Computed values

[LAK on r2SCAN geometries] amorphous InGaZnO4, Ga atom (bonded to 4 O; 3.85 Å from the defect) at an O vacancy holding one H (charge +1; as H on metal; the missing O was bonded to 2 Ga and 1 Zn; nearest metals Ga at 1.8 Å, Zn at 1.8 Å, Ga at 2.9 Å, Zn at 3.8 Å and Ga at 3.9 Å) (remark: such values missed their lab check; a learned potential made the glass): quadrupole interaction constant C_Q of the ⁷¹Ga nucleus = 11.0 MHz